r2SCAN+rVV10 run on amorphous Ge50Ta50 oxide (remark: a learned potential made the glass) finished: isochoric specific heat capacity from harmonic phonons at 500 K = 0.431 kJ/(kg K), isochoric specific heat capacity from harmonic phonons at 600 K = 0.449 kJ/(kg K)
r2SCAN+rVV10 run on glassy HfO2-Y2O3 (molar ratio 68.4:31.6) (remark: a learned potential made the glass) finished: isochoric specific heat capacity from harmonic phonons at 500 K = 0.381 kJ/(kg K), isochoric specific heat capacity from harmonic phonons at 600 K = 0.393 kJ/(kg K)
r2SCAN+rVV10 run on glassy Al2O3-B2O3 (46 mol% B2O3, balance Al2O3) (remark: a learned potential made the glass) finished: isochoric specific heat capacity from harmonic phonons at 500 K = 1.10 kJ/(kg K), isochoric specific heat capacity from harmonic phonons at 600 K = 1.18 kJ/(kg K)
r2SCAN+rVV10 run on glassy N55Si45 (ρ = 2.805 g/cm³) (remark: a learned potential made the glass) finished: isochoric specific heat capacity from harmonic phonons at 500 K = 0.968 kJ/(kg K), isochoric specific heat capacity from harmonic phonons at 600 K = 1.03 kJ/(kg K)
r2SCAN+rVV10 run on glassy Te69As16Ge15 (remark: a learned potential made the glass) finished: isochoric specific heat capacity from harmonic phonons at 500 K = 0.222 kJ/(kg K), isochoric specific heat capacity from harmonic phonons at 600 K = 0.223 kJ/(kg K)
r2SCAN+rVV10 run on amorphous B50Y32Al18 oxynitride with 20% N (remark: a learned potential made the glass) finished: isochoric specific heat capacity from harmonic phonons at 100 K = 0.228 kJ/(kg K), isochoric specific heat capacity from harmonic phonons at 150 K = 0.351 kJ/(kg K), isochoric specific heat capacity from harmonic phonons at 200 K = 0.452 kJ/(kg K), isochoric specific heat capacity from harmonic phonons at 250 K = 0.536 kJ/(kg K), isochoric specific heat capacity from harmonic phonons at room temperature = 0.604 kJ/(kg K), isochoric specific heat capacity from harmonic phonons at 400 K = 0.707 kJ/(kg K)
r2SCAN+rVV10 run on glassy Se37Ge34As29 (remark: a learned potential made the glass) finished: isochoric specific heat capacity from harmonic phonons at 500 K = 0.323 kJ/(kg K), isochoric specific heat capacity from harmonic phonons at 600 K = 0.325 kJ/(kg K)
r2SCAN+rVV10 run on glassy C0.74H0.26 (ρ = 2.023 g/cm³) (remark: a learned potential made the glass) finished: isochoric specific heat capacity from harmonic phonons at 500 K = 1.48 kJ/(kg K), isochoric specific heat capacity from harmonic phonons at 600 K = 1.69 kJ/(kg K)